DFT results

orthorhombic Bi2ScS4Br in Pnma | r2SCAN+rVV10 | calculated Eg: 1.95 eV
monoclinic NaYAs4O12 in C2/c | r2SCAN+rVV10 | calculated Eg: 3.76 eV